First-principles data

Calculations on Cu7PdP8N16 [I-4] with B3LYP yield a ρ of 5.28 g cm⁻³ and an E_hull (compound itself excluded from the hull) of 91 meV per atom.
With r2SCAN+U, we obtain for Magnéli phase tetravanadium heptoxide a ρ of 4.69 g cm⁻³ and an E_hull (compound itself excluded from the hull) of -2 meV per atom.
Calculations on Nb3P [I-4] with r²SCAN yield a ρ of 7.80 g cm⁻³, an E_hull (compound itself excluded from the hull) of 28 meV per atom, a cohesive energy (E_coh) of 6.37 eV atom⁻¹ and a DOS at the Fermi level of 0.65 per eV per atom. When Nb3P (P42/n) is measured, the density is 7.875 g/cm³ (X-ray).
Calculations on Tl2Ca3Cl8 [R-3m] with r²SCAN yield a ρ of 3.17 g cm⁻³, an E_hull (compound itself excluded from the hull) of 22 meV per atom and a cohesive energy (E_coh) of 3.84 eV atom⁻¹.